Calculated properties

## SnMnCu2Te4 in #121
r2SCAN results
electronic DOS in a window of about ±0.2 eV centered on the Fermi energy: 0.078 states/eV per atom
spin polarisation near the Fermi level: -1.25 %
maximum local spin moment: 4.332 μ_B

## AlSnTe2 in P4/mmm
r2SCAN results
electronic DOS in a window of about ±0.2 eV centered on the Fermi energy: 0.385 states/eV per atom
average Fermi velocity: 6.435 10⁵ m/s

## orthorhombic NiGe in Pnma, +0.8% uniaxial strain along [100]
PBE results
electronic DOS in a window of about ±0.2 eV centered on the Fermi energy: 0.324 states/eV per atom
E_strain: 0.372 meV per atom
axial stress under uniaxial loading (tensile positive): 1.102 GPa

## GaTi2 in #194, P = 7.5 GPa
PBE results
electronic DOS in a window of about ±0.2 eV centered on the Fermi energy: 1.046 states/eV per atom